DFT results

Formula & Space group & Case & Method & Result \\
\hline
AgCo2NiF8 & - & (010) film, about 10 Å thick (on the ordered crystal's own axes), with Cl for the outermost F & DFT-HSE06 & DOS within ~0.2 eV of E$_F$ 0.145 states/eV per atom; DOS spin polarization near E$_F$ -100 %; maximum spin magnetic moment on a single atom 2.963 μB \\
HfZrTi$_2$S$_8$ & C2/m & - & MACE-MPA-0+D3(BJ) (machine-learned potential) & compression modulus 44 GPa \\
MgNbRuAl & F$\bar{4}$3m & (1 1 0) face, 4.4 Å film & TASK & IP 3.9 eV \\
NbMo2Al8 & C2/m & - & DFT-PBEsol & lowest zone-center optical phonon frequency (negative if imaginary) 124.1 cm⁻¹ \\
BaYCuSe$_3$ & Cmcm & point defect Cl$_{\mathrm{Se}}$ (4-fold site), 1 in 18 & DFT-r2SCAN & lattice parameter a 4.174 Å; cell parameter along the b axis 14.09 Å; lattice constant c 10.59 Å; avg. dopant–NN distance (4 neighbors) 2.964 Å; change in cell volume per atom 0.053 % \\
Mg$_2$Zn$_3$Se$_4$Te & R3m & - & WC & effective mass of electrons 0.12 m₀ \\
Pt$_3$Sn$_4$ & C2/m & (0 0 1) face, 10.8 Å film & DFT-PBEsol & work function 4.6 eV \\
HfTiBi & Pnma & (0 0 1) face, 9.1 Å film & r²SCAN+SOC & calculated band gap 0.0 eV \\
Hg2Mg5CdTe8 & Pm & - & DFT-PBEsol & average bond length from Cd to its 4 closest atoms 2.819 Å; average bond length from Mg to its 4 closest atoms 2.790 Å \\
AuNiSb & F$\bar{4}$3m & (1 1 0) face, 6.4 Å film & DFT (LDA) & work function 5.0 eV \\
PdPtAuZn & I4/mmm & - & DFT-PBEsol & V/N 15 Å³/atom \\
gamma′-Ni3Al & Pm-3m & Cu substituting for Al, 1 in 8 & r²SCAN+rVV10 & substitution energy 2.1 eV \\
ZrTi3Nb3 & - & (001) film, about 15 Å thick (on the ordered crystal's own axes), with Ta for the outermost Zr & HSE12s & work function 3.7 eV \\
WCoPt & Imm2 & (010) surface, 9.2 Å film & DFT-PBEsol & work function 4.9 eV \\
TaMoSe$_4$ & - & point defect Sb$_{\mathrm{Se}}$ (next to 3 Ta) in a sheet, 1 in 24 & DFT-PBEsol & work function 5.2 eV \\
Co$_2$PtNi$_8$ & C2/m & (1 0 0) face, 18.4 Å film & DFT-PBEsol & DOS within ~0.2 eV of E$_F$ 1.308 states/eV per atom; DOS spin polarization near E$_F$ -73.85 %; maximum spin magnetic moment on a single atom 2.043 μB \\